First-principles data

CsAt (Pm-3m) was studied in DFT-HSE06, where its calculated electronic band gap equals 3.73 eV.
Ga2Se2Te (I41md) (-1.5% biaxial strain in the (110) plane) was studied in DFT-PBEsol (remark: without LO-TO splitting), where its highest optical phonon frequency at Γ equals 292 cm⁻¹.
NbLaBa2O6 (C2/m) (+1% uniaxial strain along [100]) was studied in DFT-HSE06 (remark: without LO-TO splitting), where its highest optical phonon frequency at Γ equals 776 cm⁻¹.
MgBa2 (I4/mmm) was studied in DFT-r2SCAN (remark: without LO-TO splitting), where its highest optical phonon frequency at Γ equals 158 cm⁻¹.
Within mBEEF, Zn3La (P6_3/mmc) (remark: doubtful: it includes the strain energy of another functional's geometry) is found to have a formation energy from the elements of -0.30 eV/atom.
Within DFT-PBEsol, ZrAgScS4 (Imma) (remark: without LO-TO splitting) is found to have a highest optical phonon frequency at Γ of 367 cm⁻¹.
MgCo6P4 (P-6m2) was studied in r2SCAN+rVV10, where its electronic DOS in a window of about ±0.4 eV centered on the Fermi energy equals 0.541 states/eV per atom.
Within DFT-PBEsol, Pb3ZrLa4O4 (I4mm) is found to have a formation energy from the elements of -2.05 eV/atom.